DFT results

r²SCAN+rVV10//rev-vdW-DF2 predicts that the reaction CH3CH2OH* → CH3CHOH* + H* on Ru(0001) (remark: not checked against measurements) has a surface reaction energy ΔE, each adsorbate in its own cell of -0.31 eV.
rev-vdW-DF2 predicts that acac* → CH3CCHC(CH3)O* + O* on the Mo(110) surface (acac: acetylacetonate) (remark: not checked against measurements) has a surface reaction energy ΔE, each adsorbate in its own cell of -1.75 eV.